DFT results

When Hf2CP (space group P63/mmc) is calculated with r²SCAN, the volumetric mass density is 10.95 g/cc, the avg. NN distance r_NN is 2.412 Å, the cell parameter a is 3.420 Å, the c is 11.98 Å and the mean distance between the hafnium site and the 3 closest atoms is 2.338 Å.

We ran rVV10 on W4Te5Se3 (space group Cm, #8) and found that its bulk modulus is 43 GPa.

When YRh2Ga2C (space group Fmmm, #69) is calculated with r²SCAN, the mean atomic volume is 17 Å^3/atom.

When Pb2TiNbO6 (space group P4/mmm) is calculated with mBEEF, the formation energy from the elements is -2.3 eV atom⁻¹.

We ran HSE06 on WSi (space group P4/nmm, #129) (+2% axial strain along [100] at fixed cross-section) and found that its DOS near E_F (about ±0.2 eV) is 0.201 states/eV per atom, its average Fermi velocity is 4.826 10⁵ m/s, its total energy per atom referenced to zero strain is 6.959 meV atom⁻¹ and its tension-positive uniaxial stress is 7.773 GPa.

We ran DD-RSH-CAM on Ag2GaBSSe3 (space group P1, #1) (+2% (001) biaxial strain) and found that its calculated minimum direct band gap is 2.446 eV.

We ran r²SCAN on Hg4BeSe4Te (space group Imm2, #44) and found that its volumetric mass density is 7.457 g/cc, its avg. NN distance r_NN is 2.590 Å, its cell parameter a is 4.220 Å, its lattice parameter b is 4.259 Å, its c is 31.10 Å and its mean distance between the beryllium site and the 4 closest atoms is 2.432 Å.

We ran PET-OMat-S (machine-learned potential) on FeSn4 (space group I4/mmm, #139) and found that its Debye temperature from elastic constants is 247.7 K.

We ran optB88-vdW on Mg3Zn4O7 (space group R3m, #160) and found that its reciprocal of the direction-averaged inverse hole effective mass is 0.877 m_e.

We ran r²SCAN on PdCuSc2 (space group Fm-3m, #225) and found that its formation energy from the elements is -0.6 eV atom⁻¹.

We ran r2SCAN+rVV10 on Ni2Ge2STe3 (space group R3m, #160) and found that its calculated band gap E_g is 0.0 eV.

We ran M08-HX on BeCd3S4 (space group P-43m, #215) (-0.5% (001) biaxial strain) and found that its calculated minimum direct band gap is 4.876 eV.

We ran LAK on PtAg (space group Pm-3m, #221) and found that its DOS near E_F (about ±0.2 eV) is 1.004 states/eV per atom and its average Fermi velocity is 3.536 10⁵ m/s.

We ran PBEsol on CsRb2Au3Bi2 (space group R-3m, #166) and found that its C13 is 13.14 GPa, its C33 is 37.44 GPa, its C44 is 10.76 GPa, its ν (Hill average) is 0.291, its polycrystalline longitudinal elastic wave velocity v_l is 1.944 km/s and its polycrystalline transverse sound velocity is 1.055 km/s.

When ZrAuZn4 (space group P6/mmm, #191) is calculated with r²SCAN, the mean atomic volume is 16 Å^3/atom.

We ran PBEsol on CuGeAsTe (space group R3m, #160) and found that its DOS near E_F (about ±0.2 eV) is 0.287 states/eV per atom, its average Fermi velocity is 4.595 10⁵ m/s, its shear modulus (VRH average) is 18.76 GPa, its Hill-averaged Young's modulus is 51.31 GPa, its C11 is 86.07 GPa and its C12 is 61.39 GPa.

When Ag3Pt4Zn (space group I4/mmm, #139) is calculated with optPBE-vdW, the mean atomic volume is 16 Å^3/atom.

We ran LDA on Ti4Pt (space group R-3m, #166) (constrained to the V4Pt lattice) and found that its DOS near E_F (about ±0.2 eV) is 1.179 states/eV per atom.

When Ta5Pd2 (space group I4/mmm, #139) (+0.8% (001) biaxial strain) is calculated with EAM (force field), the total energy per atom referenced to zero strain is 1.091 meV atom⁻¹ and the mean biaxial stress (tension positive) is 1.258 GPa.

We ran rVV10 on ZrTi2S5Se (space group P3m1, #156) and found that its mean atomic volume is 21 Å^3/atom.

When CdIn2SnO6 (space group R3, #146) (+3% uniaxial deformation along [1-100]) is calculated with r2SCAN+D3(BJ), the softest optical mode frequency at q = 0 (negative if unstable) is 105.0 cm^-1, the relative permittivity ε_r (electronic contribution, averaged over directions) is 4.475 and the polarization-averaged long-wavelength refractive index is 2.115.

When GeSi4C4Sn (space group I-4, #82) is calculated with PBEsol (remark: doubtful), the relative permittivity ε_r (electronic contribution, averaged over directions) is 10.45 and the polarization-averaged long-wavelength refractive index is 3.233.

We ran r²SCAN on B3PAsSb (space group Cm, #8) (remark: without LO-TO splitting) and found that its highest Γ-point phonon frequency is 763 cm^-1.

We ran mBEEF on RuPt (space group P4/mmm, #123) and found that its mean atomic volume is 14 Å^3/atom.

We ran optB88-vdW on LaOBr (space group P4/nmm, #129) (remark: doubtful: it includes the strain energy of another functional's geometry) and found that its formation energy from the elements is -3.4 eV atom⁻¹.

When In4N3P (space group Pm, #6) is calculated with HSE06, the formation energy from the elements is 0.1 eV atom⁻¹.

We ran PBEsol on HfTiGe (space group I4/mmm) and found that its mean atomic volume is 17 Å^3/atom.

We ran PBEsol on SrCu2O2 (space group I4_1/amd, #141) and found that its mean atomic volume is 14 Å^3/atom.

When BaCaSb2N2 (space group P-4m2, #115) is calculated with r²SCAN, the calculated band gap E_g is 0.0 eV.

We ran vdW-DF3-opt1 on NbNi2 (space group I4/mmm, #139) and found that its DOS near E_F (about ±0.2 eV) is 0.595 states/eV per atom and its average Fermi velocity is 3.409 10⁵ m/s.

We ran MS1 on La2AgIn3 (space group P3m1) (at 3 GPa) and found that its mean atomic volume is 26 Å^3/atom.

We ran HSE06 on La2Ag2Al (space group Immm) (on the lattice of Ca2Ag2Al) (remark: without LO-TO splitting) and found that its highest Γ-point phonon frequency is 268 cm^-1.